Simulation summary

Q: What does r2SCAN give for MoRuAu2O6 (P2_1/m, monoclinic)?
A: The V/N is 16.5 Å3/atom.

Task: estimate the HSE06 result for V3Li2O5 (P4_2/m, tetragonal).
Answer: V/N 8.9 Å3/atom